DFT results

## La2Ir3GaAl4 intermetallic (P-4m2, tetragonal)
r²SCAN results
wavelength of the reflectance dip: 570 nm
reflectance at the dip: 50 %

## EuRu2P2 (I4/mmm)
r²SCAN results
wavelength of the reflectance dip: 520 nm
reflectance at the dip: 41 %

## Sn8Bi intermetallic (I4/mmm, tetragonal)
r²SCAN results
wavelength of the reflectance dip: 520 nm
reflectance at the dip: 82 %

## Sn3Bi intermetallic (Fm-3m, cubic)
r²SCAN+rVV10 results
wavelength of the reflectance dip: 600 nm
reflectance at the dip: 81 %